DFT results

With r²SCAN+rVV10, we obtain for VS3 (#11) (600 K) a frequency below which heat is carried (50%) of 73 cm-1 and a frequency below which heat is carried (90%) of 168 cm-1.
With r²SCAN+U, we obtain for calcite-type CrBO3 (600 K) a frequency below which heat is carried (50%) of 148 cm-1 and a frequency below which heat is carried (90%) of 309 cm-1.